## Pt4AsTe2 (#160), spin-orbit: if heavy
the bands' velocities (r2SCAN, with PBEsol's spin-orbit correction) results
ħω_p (r2SCAN, incl. any SOC correction): 4.11 eV